crystal, symmetry, theory, elastic constant C44 [GPa], Poisson's ratio (Hill average), longitudinal speed of sound in a polycrystal [km/s], transverse speed of sound in a polycrystal [km/s], elastic Debye temperature [K]
NiCdTi2O6, "R3, rhombohedral", CHGNet 0.3.0 (machine-learned potential), 33.39, 0.347, 5.906, 2.856, 426.8